Compound; Symmetry; Method; Result
Sc2NbAs3; I4/mmm, No. 139; PET-OMat-S (machine-learned potential); lowest ω_opt(Γ) (< 0 if imaginary) 69.56 cm⁻¹
AgCuHgSnSe4; Aem2, No. 39; MS0; DOS near EF (about ±0.4 eV) 0.227 states/eV per atom